Calculated properties

crystal; space group; functional; remark; formation energy from the elements [eV per atom]; experimental value
tetragonal PtPdAgGa intermetallic; P4mm; MS-PBEl; -; -0.44; -
tetragonal lanthanum copper silicide LaCuSi; I-4m2; MACE-MPA-0 (machine-learned potential); -; -0.60; -
tetragonal Hf₂NbIn intermetallic; P4/mmm; PBEsol; -; -0.16; -
TiTaRuAl; Pmmm; r2SCAN+SOC; -; -0.41; -
AuAs; P-3m1; PET-OMat-S (machine-learned potential); -; 0.04; -
In5B2PSb6; R3m; PET-OMat-S (machine-learned potential); -; 0.20; -
orthorhombic hafnium zirconium tantalum nitride Hf₂ZrTaN₄; Pmm2; BLYP; doubtful: it includes the strain energy of another functional's geometry; -1.67; -
tetragonal VMo₃Cu₄Al₄ intermetallic; I4mm; vdW-DF-cx; doubtful: it includes the strain energy of another functional's geometry; -0.15; -
A15 V₃Ge; Pm-3n; PBEsol; -; -0.39; formation enthalpy -141.2 kJ/mol (cubic, 298 K)
cubic LiScCuAl intermetallic; F-43m; MACE-MPA-0 (machine-learned potential); -; -0.34; -
tetragonal yttrium osmium phosphide YOs₂P₂; I4/mmm; PET-OMat-S (machine-learned potential); -; -0.77; -
cubic Mg₃Au₄Sn intermetallic; Im-3m; HSE06; doubtful: it includes the strain energy of another functional's geometry; -0.43; -
BaZnO2; P3121; vdW-DF-cx; -; -2.38; -
tetragonal ordered AlP₀.₇₅As₀.₂₅; I-42m; PET-OMat-S (machine-learned potential); -; -0.59; -
hexagonal tungsten ruthenium silicide WRuSi₂; P-6m2; LDA; -; -0.29; -
Ca2MnO3; Immm; r2SCAN; -; -2.76; -